With GGA-PBEsol, we obtain for a (001)-oriented Mo8Ta3 surface in C2/m, #12 (11.9 Å film) a specific surface energy of 3.55 J/m^2.

Calculations on a (10-10)-oriented gamma-manganese selenide surface (10.8 Å film) with PET-OMat-S+D3(BJ) (machine-learned potential) (remark: not the ground state) yield a specific surface energy of 0.56 J/m^2.

With PET-OMat-S+D3(BJ) (machine-learned potential), we obtain for a (100)-oriented Cu2CaGeS4 surface in I-42m, #121 (11.6 Å film) a specific surface energy of 0.81 J/m^2.

With SCAN+rVV10, we obtain for a (100)-oriented Y2Se2Te surface in Immm, #71 (8.4 Å film) (remark: doubtful: it includes the strain energy of another functional's geometry) a specific surface energy of 0.91 J/m^2.

Calculations on a (010)-oriented SnCuPd4 surface in C2/m, #12 (12.9 Å film) with MACE-MPA-0 (machine-learned potential) yield a specific surface energy of 1.30 J/m^2.

With GGA-PBEsol, we obtain for a (010)-oriented CdK2CsF5 surface in Immm, #71 (9.6 Å film) a specific surface energy of 0.46 J/m^2.

With HSE, we obtain for a (110)-oriented CoRuZrSc surface in F-43m, #216 (8.9 Å film) (remark: doubtful: it includes the strain energy of another functional's geometry) a specific surface energy of 2.26 J/m^2.

With PET-OMAD-S (machine-learned potential), we obtain for a (100)-oriented AlNaSi surface in P4/nmm, #129 (12.3 Å film) a specific surface energy of 0.70 J/m^2.

With HISS, we obtain for the (010) surface of BaSbAs in P21/m (10.7 Å film) (remark: doubtful: it includes the strain energy of another functional's geometry) a specific surface energy of 0.51 J/m^2.

Calculations on a (100)-oriented Al2CuNiRu surface in I4mm, #107 (7.4 Å film) with HSE (remark: doubtful: it includes the strain energy of another functional's geometry) yield a specific surface energy of 2.43 J/m^2.

With r2SCAN+SOC, we obtain for a (110)-oriented GaInYLa surface in P4mm, #99 (13.0 Å film) a specific surface energy of 0.95 J/m^2.

With r²SCAN, we obtain for a (10-10)-oriented Pt2Sc3 surface in P-3m1, #164 (3.9 Å film) a specific surface energy of 1.80 J/m^2.